Calculated properties

DFT (r2SCAN) predicts that intermetallic AuAgIn (space group F-43m, cubic) has a lowest optical phonon at the zone centre (negative if imaginary) of 104.6 cm⁻¹.
DFT (PBEsol) predicts that Pb2SSe (space group I41/amd) (at 3 GPa) has a lowest optical phonon at the zone centre (negative if imaginary) of 36.96 cm⁻¹.
MACE-MPA-0 (machine-learned potential) gives Rb2SBr4I2 (space group C2/m, monoclinic) a lowest optical phonon at the zone centre (negative if imaginary) of 21.25 cm⁻¹.
DFT (PBEsol) gives the potassium niobium oxide KNbO2 (space group R3m, rhombohedral) a lowest optical phonon at the zone centre (negative if imaginary) of 126.3 cm⁻¹, a mean electronic relative permittivity of 8.177, a mean lattice thermal conductivity at 300 K of 28.24 W/(m K), a lattice thermal conductivity across the c axis at 300 K of 37.59 W/(m K), a lattice thermal conductivity along the c axis at 300 K of 9.555 W/(m K) and a mean lattice thermal conductivity at 300 K with a single isotope of each element of 28.84 W/(m K).
HSE12 predicts that Mn2FeIn (space group F-43m) (remark: not the ground state; doubtful) has a lowest optical phonon at the zone centre (negative if imaginary) of 135.0 cm⁻¹.
PET-OMat-S (machine-learned potential) gives Cd2MgSe2Te (space group Imm2, orthorhombic) a lowest optical phonon at the zone centre (negative if imaginary) of 42.87 cm⁻¹.
rev-vdW-DF2 predicts that the calcium indium nitride Ca3InN (space group Pm-3m, cubic) has a lowest optical phonon at the zone centre (negative if imaginary) of 109.0 cm⁻¹.
hybrid DFT (HSE06) predicts that the cobalt palladium platinum nitride CoPdPt2N (space group P4/mmm, tetragonal) (remark: doubtful) has a lowest optical phonon at the zone centre (negative if imaginary) of -172.7 cm⁻¹.
hybrid DFT (HSE06) predicts that intermetallic Y2In (space group P63/mmc, hexagonal) (uniaxial [1-100] strain of -1.2%) has a lowest optical phonon at the zone centre (negative if imaginary) of 66.55 cm⁻¹.
SevenNet-0 (machine-learned potential) gives AlBi2O4F (space group C2/m, monoclinic) a lowest optical phonon at the zone centre (negative if imaginary) of 33.28 cm⁻¹.
DFT (PBEsol) predicts that intermetallic MgNiCuZn (space group F-43m, cubic) (under 10 GPa pressure) has a lowest optical phonon at the zone centre (negative if imaginary) of 167.9 cm⁻¹.
DFT (PBEsol) gives intermetallic In3Sc2Os (space group P4/mmm, tetragonal) a lowest optical phonon at the zone centre (negative if imaginary) of 18.44 cm⁻¹.